Simulation summary

| Formula | System | Theory | ¹⁴N principal hyperfine coupling constant (smallest in magnitude) [MHz] | Intermediate-magnitude principal value of the ¹⁴N hyperfine tensor [MHz] | Largest-magnitude principal component of the nitrogen-14 hyperfine interaction [MHz] | Core-polarization correction to the ¹⁴N Fermi-contact hyperfine coupling [MHz] |
|---|---|---|---|---|---|---|
| wurtzite aluminum nitride | substitutional calcium impurity at the aluminum site adjacent to a vacancy on the nitrogen sublattice, charge -1, spin 1/2, about C1 symmetry, nucleus: N with 4 Al at 1.87 to 1.93 Å, 4.84 Å from the atom with the most spin | DFT-HSE06 | 17.6 | 17.8 | 22.6 | -1.21 |